Relaxed structures from a DFT study of the aqueous half-reaction [TiCl(OH)3(H2O)2] + e⁻ ⇌ [TiCl(OH)3(H2O)2]⁻

They can include metastable forms and fragments. Learned potentials proposed many of the starting structures.

A dissolved species (1 Cl, 5 H, 4 O and 1 Ti atoms, charge -1, doublet), relaxed in B3LYP-D4 in a continuum of water:
11
pbc="F F F"
Ti -0.254 -0.15 -0.103
Cl -2.005 -1.647 -0.991
O 0.938 -1.63 0.36
O 1.32 1.118 0.779
O -0.01 0.798 -1.748
O -1.346 0.461 1.377
H -2.216 0.045 1.466
H -0.447 0.477 -2.55
H 1.203 2.081 0.756
H 0.585 -2.51 0.161
H 2.233 0.956 0.494

A dissolved species (1 Cl, 7 H, 5 O and 1 Ti atoms, charge -1, doublet), relaxed in B3LYP-D4 in a continuum of water:
14
pbc="F F F"
Ti -0.032 -0.454 -0.255
Cl 1.913 -1.955 -0.549
O 1.014 1.167 -0.744
O -0.988 -1.448 1.071
O -0.863 -1.003 -1.934
O 1.043 0.637 1.838
O -1.654 1.114 -0.051
H -2.552 0.788 -0.223
H 1.815 0.999 -1.262
H -0.383 -1.702 -2.404
H -0.937 -1.236 2.013
H 1.351 1.126 1.038
H -1.531 1.86 -0.66
H 1.804 0.108 2.121

A dissolved species (1 Cl, 3 H, 3 O and 1 Ti atoms, charge -1, doublet), relaxed in B3LYP-D4 in a continuum of water:
8
pbc="F F F"
Ti 0.025 -0.222 0.156
Cl -2.209 0.281 0.845
O 0.029 -1.869 -0.774
O 0.382 1.211 -1.096
O 1.202 -0.05 1.627
H -0.471 -2.009 -1.594
H -0.32 1.863 -1.237
H 1.362 0.796 2.073

A dissolved species (1 Cl, 5 H, 4 O and 1 Ti atoms, charge -1, doublet), relaxed in B3LYP-D4 in a continuum of water:
11
pbc="F F F"
Ti -0.008 -0.456 0.143
Cl -0.258 -2.906 -0.022
O 0.16 1.752 0.13
O 1.485 -0.425 -1.104
O -1.734 -0.109 -0.704
O 0.199 -0.423 2.038
H -0.547 2.209 -0.355
H -2.228 -0.901 -0.962
H 0.216 0.414 2.524
H 1.725 -1.282 -1.485
H 0.991 2.128 -0.204

A dissolved species (1 Cl, 5 H, 4 O and 1 Ti atoms, charge -1, doublet), relaxed in B3LYP-D4 in a continuum of water:
11
pbc="F F F"
Ti 0.302 -0.473 -0.263
Cl 1.81 -2.115 -1.324
O 1.354 1.061 -0.878
O 0.649 -1.103 1.516
O -0.994 1.108 0.596
O -1.189 -0.912 -1.408
H 2.109 0.824 -1.437
H 0.18 -0.701 2.261
H -1.683 0.856 1.232
H -0.531 1.863 0.995
H -2.009 -0.41 -1.29

A dissolved species (1 Cl, 7 H, 5 O and 1 Ti atoms, charge -1, doublet), relaxed in B3LYP-D4 in a continuum of water:
14
pbc="F F F"
Ti -0.396 0.136 -0.575
Cl -1.005 -1.123 -2.628
O -0.983 1.865 -1.283
O 0.356 1.259 1.265
O 0.613 -2.002 0.355
O 1.539 0.093 -1.001
O -1.907 -0.386 0.496
H -0.86 2.61 -0.675
H 0.966 0.74 1.814
H -0.367 1.511 1.861
H 0.375 -2.762 -0.198
H 1.364 -1.57 -0.109
H 2.129 0.684 -0.512
H -1.825 -1.054 1.191

A dissolved species (1 Cl, 5 H, 4 O and 1 Ti atoms, charge -1, doublet), relaxed in B3LYP-D4 in a continuum of water:
11
pbc="F F F"
Ti -0.179 0.504 -0.052
Cl 2.056 1.427 0.154
O 0.855 -1.513 -0.11
O -0.966 -0.037 1.615
O -1.06 2.267 -0.063
O -0.766 0.06 -1.829
H -0.846 -0.96 1.881
H -0.599 -0.844 -2.135
H 0.317 -2.305 0.05
H -0.448 3.012 0.032
H 1.638 -1.613 0.456

A dissolved species with 12 outer waters (1 Cl, 29 H, 16 O and 1 Ti atoms, charge -1, doublet), relaxed in B3LYP-D4 in a continuum of water:
47
pbc="F F F"
Ti -0.28 -0.851 -0.002
Cl -2.037 -2.549 -0.482
O 1.146 -2.128 -0.526
O 1.335 0.478 0.416
O -0.942 0.367 -1.315
O -0.663 -0.818 1.909
H -1.211 -1.539 2.279
H -1.801 0.259 -1.783
H 1.15 1.423 0.684
H 0.828 -2.953 -0.922
H 2.082 0.448 -0.215
O 1.047 0.719 -3.207
H 0.308 0.573 -2.565
H 1.818 0.295 -2.771
O 1.53 -0.836 3.47
H 2.015 -0.018 3.289
H 0.71 -0.775 2.906
O -3.385 0.448 -2.648
H -3.407 1.437 -2.662
H -3.301 0.186 -3.577
O -1.21 1.618 2.901
H -1.038 0.691 2.574
H -0.932 1.615 3.829
O -0.866 3.058 -1.159
H -0.873 2.061 -1.186
H -0.159 3.304 -1.802
O -2.032 -3.257 2.652
H -2.188 -3.23 1.687
H -1.18 -3.75 2.742
O 0.556 2.895 1.214
H 0.014 3.093 0.414
H -0.088 2.529 1.869
O 0.397 -4.563 2.901
H 0.414 -5.413 2.436
H 1.109 -4.018 2.472
O 2.965 -0.535 -1.596
H 3.872 -0.869 -1.644
H 2.394 -1.286 -1.262
O 1.153 3.429 -3.032
H 1.213 2.442 -3.13
H 1.99 3.693 -2.62
O -3.287 3.2 -2.439
H -3.171 3.663 -3.283
H -2.403 3.25 -1.994
O 2.313 -2.949 1.812
H 1.926 -2.651 0.948
H 2.167 -2.186 2.417

A dissolved species with 12 outer waters (1 Cl, 29 H, 16 O and 1 Ti atoms, charge -1, doublet), relaxed in B3LYP-D4 in a continuum of water:
47
pbc="F F F"
Ti -0.037 -0.729 -0.197
Cl -1.307 -2.679 -1.117
O 1.324 -1.983 0.496
O 1.104 0.801 0.718
O 0.089 0.144 -1.896
O -1.453 -0.306 1.09
H -2.232 -0.895 1.093
H -0.438 -0.132 -2.682
H 0.708 1.715 0.757
H 1.107 -2.914 0.332
H 2.045 0.905 0.405
O 2.547 0.804 -2.819
H 2.439 1.644 -3.289
H 1.634 0.561 -2.509
O -2.404 2.282 -3.888
H -1.716 2.578 -3.243
H -2.308 2.873 -4.65
O -2.304 2.091 1.854
H -1.998 1.172 1.595
H -2.271 2.105 2.822
O 1.953 -1.676 3.098
H 1.747 -1.793 2.13
H 2.552 -0.916 3.132
O -3.493 -2.414 1.213
H -3.053 -2.744 2.032
H -2.92 -2.718 0.481
O 3.594 0.974 -0.268
H 3.317 0.981 -1.215
H 3.856 0.036 -0.103
O -0.077 3.221 0.712
H -0.266 3.195 -0.254
H -0.917 2.928 1.144
O -2.153 -3.169 3.535
H -1.598 -2.354 3.66
H -2.727 -3.208 4.315
O 3.969 -1.722 0.136
H 2.99 -1.855 0.275
H 4.378 -1.965 0.98
O -1.438 -0.286 -4.186
H -0.866 -0.328 -4.967
H -1.809 0.631 -4.19
O -0.662 -0.889 3.639
H -0.921 -0.608 2.723
H 0.285 -1.146 3.546
O -0.421 2.781 -2.024
H 0.337 3.193 -2.466
H -0.184 1.813 -1.95

A dissolved species with 12 outer waters (1 Cl, 31 H, 17 O and 1 Ti atoms, charge -1, doublet), relaxed in B3LYP-D4 in a continuum of water:
50
pbc="F F F"
Ti 0.298 -0.181 1.322
Cl 1.742 -2.437 1.651
O 1.712 0.488 0.088
O -0.787 -0.606 2.859
O -0.789 -1.061 -0.075
O 1.595 1.066 2.915
O -0.818 1.677 1.105
H -1.794 1.646 0.919
H 2.413 1.034 0.472
H -0.58 -1.996 -0.26
H -0.606 -0.229 3.731
H 1.781 1.953 2.521
H -0.446 2.394 0.536
H 2.472 0.628 2.999
O -0.831 -0.366 -2.663
H -0.835 -0.543 -1.678
H -0.196 -1.04 -2.992
O 1.052 1.68 -2.216
H 1.356 1.216 -1.386
H 0.324 1.096 -2.523
O 0.343 3.578 -0.458
H 0.547 2.998 -1.242
H -0.151 4.342 -0.791
O 0.084 -3.776 -0.804
H 0.744 -3.573 -0.113
H 0.459 -3.389 -1.626
O -3.472 -1.006 -3.025
H -3.915 -0.248 -3.436
H -2.512 -0.759 -3.001
O -3.43 -0.959 -0.212
H -2.429 -1.015 -0.157
H -3.616 -1.004 -1.176
O 3.884 -0.515 2.967
H 4.53 -0.227 2.303
H 3.36 -1.213 2.517
O 1.119 -2.35 -2.999
H 1.535 -2.747 -3.779
H 1.863 -1.994 -2.442
O 2.123 3.475 1.683
H 1.51 3.592 0.921
H 1.996 4.263 2.233
O 2.98 -1.431 -1.262
H 2.515 -0.679 -0.791
H 2.976 -2.126 -0.581
O -3.481 1.585 0.657
H -3.728 2.172 -0.074
H -3.558 0.663 0.289
O -3.357 -1.502 2.645
H -2.424 -1.173 2.729
H -3.559 -1.399 1.697

A dissolved species with 12 outer waters (1 Cl, 31 H, 17 O and 1 Ti atoms, charge -1, doublet), relaxed in B3LYP-D4 in a continuum of water:
50
pbc="F F F"
Ti -0.586 -0.587 -0.361
Cl 1.105 -2.455 -0.465
O 0.881 0.698 -0.238
O -1.691 -1.444 0.95
O -1.189 -0.707 -2.195
O 1.274 0.746 2.444
O -1.839 1.179 -0.039
H -2.791 0.958 0.044
H 1.793 0.437 -0.479
H -1.001 -1.504 -2.73
H -1.445 -1.307 1.895
H 1.083 0.778 1.466
H -1.747 1.973 -0.632
H 2.044 0.143 2.482
O 1.047 3.49 2.659
H 1.234 2.522 2.706
H 1.856 3.918 2.975
O -4.144 -0.255 0.564
H -4.553 -0.023 1.411
H -3.343 -0.786 0.802
O -0.954 -3.119 -3.749
H -1.054 -3.729 -2.977
H -1.785 -3.2 -4.241
O 3.826 3.107 -0.22
H 2.85 3.271 -0.206
H 4.136 3.379 0.657
O -2.949 -3.724 0.251
H -3.054 -4.282 1.036
H -2.485 -2.905 0.574
O 3.736 0.34 -0.601
H 3.841 1.296 -0.392
H 3.732 -0.125 0.26
O -0.794 1.492 -3.629
H -0.969 0.642 -3.122
H -1.453 1.508 -4.338
O 3.166 -1.223 1.708
H 3.745 -1.878 2.126
H 2.544 -1.74 1.153
O 1.073 3.336 -0.163
H 0.968 2.338 -0.205
H 0.981 3.534 0.796
O -0.791 -0.752 3.497
H -0.378 -1.477 3.991
H -0.034 -0.21 3.16
O -1.327 3.294 -1.623
H -1.098 2.735 -2.407
H -0.472 3.469 -1.169
O -0.993 -4.648 -1.454
H -0.249 -4.118 -1.101
H -1.746 -4.387 -0.869
